| Compound | Space group | Case | Functional | Remark | Result | experimental value |
|---|---|---|---|---|---|---|
| (111)-oriented B4MnW3 surface | Pmm2, no. 25 | - | r²SCAN | - | surface energy 2.55 J/m² | - |
| antifluorite Li2O | - | - | r2SCAN+rVV10 | - | density 2.09 g/cm³; energy above competing phases -735 meV/atom; cohesive energy 4.04 eV/atom | density 2013 kg/m³ (298 K), cohesive energy 4.04 eV per atom (cubic, atomization enthalpy at 298 K, thermochemical cycle) |
| GaTiF6 | P-1 | - | r2SCAN+U | the magnetic order is undecided | largest atomic moment 0.72 μB; magnetisation 0.12 T; lead of parallel spins over the best other order 0.0 meV per magnetic atom | - |
| BaN2Zr | P4/nmm, no. 129 | - | a photodiode's simulation (drift-diffusion, with HSE06's gap and AMSET on r2SCAN's bands) | - | photodiode bandwidth 14.72 GHz; bandwidth-efficiency product 14.57 GHz; saturation current density 6007.3 A/cm²; quantum efficiency at 430 nm 99 % | - |
| Cu2NiSiO5 | C2/m | - | Boltzmann equation in r2SCAN+U | without scattering by spins | ratio of the best direction's lattice thermal conductivity to the worst's at 300 K by the Boltzmann equation in r2SCAN+U 2.50; lattice thermal conductivity in r2SCAN+U at 300 K in the worst direction 4.40 W/(m K); mean lattice thermal conductivity at 300 K by the Boltzmann equation in r2SCAN+U 7.07 W/(m K) | - |
| monoclinic AlNbO4 | - | - | DD-RSH-CAM with spin-orbit coupling | - | calculated band gap 6.64 eV | - |
| MgPt4Zr | F-43m, no. 216 | - | r2SCAN, with independent particles | - | film's extinction coefficient k at 193 nm 2.07; film's refractive index n at 193 nm 1.65; thickness for an optical density of 3 at 193 nm 52 nm | - |
| SbV3 | Pm-3m, no. 221 | - | r²SCAN | - | spin polarisation of the current, negative for the minority spin 0.00 %; lowest plasma frequency of any direction 2.59 eV; highest plasma frequency of any direction 2.59 eV; resistivity times mean free path 25.8 10⁻¹⁶ Ω m²; resistivity times mean free path, along the best axis 25.8 10⁻¹⁶ Ω m²; resistivity times mean free path, along the worst axis 25.8 10⁻¹⁶ Ω m² | - |
| KLuTe3Zn | Cmcm, no. 63 | - | HSE | - | calculated band gap 2.11 eV | - |
| spinel Al2HgS4 | - | - | Boltzmann equation in r2SCAN+rVV10 | - | share of the lattice thermal conductivity that is tunnelling between modes at 300 K by the Boltzmann equation in r2SCAN 12.05 %; ratio of the best direction's lattice thermal conductivity to the worst's at 300 K by the Boltzmann equation in r2SCAN 1.00; lattice thermal conductivity in its worst direction at 300 K by the Boltzmann equation in r2SCAN 3.84 W/(m K); mean width of the phonons, as a share of their frequency, at 300 K by the Boltzmann equation in r2SCAN 2.25 %; mean lattice thermal conductivity in r2SCAN with dispersion forces at 300 K 3.84 W/(m K) | - |
| CdGeP2 chalcopyrite | - | - | HSE | - | magnetic moment 0.00 μB per atom | - |
| N3PZn2 | Cmc2_1, no. 36 | - | a fit to the RPA's screening (on r2SCAN's bands) | - | inverse range of the screening 1.47 Å⁻¹ | - |
| IO6ScSr | P312, no. 149 | temperature: 300 | r²SCAN | - | lattice thermal conductivity along c at 300 K by the Boltzmann equation in r2SCAN 4.13 W/(m K) | - |
| GdScO3 | Pnma | - | r²SCAN | - | formation energy -3.81 eV per atom | - |
| Y9AlGe3S21 | R3 | - | r2SCAN, for one domain at 0 K | - | size of the longitudinal piezoelectric coefficient d along c 55.1 pC/N | - |
| BeGeAs2 | I-42d | - | r²SCAN | - | lattice thermal conductivity in its best direction at 300 K by the Boltzmann equation in r2SCAN 46.57 W/(m K) | - |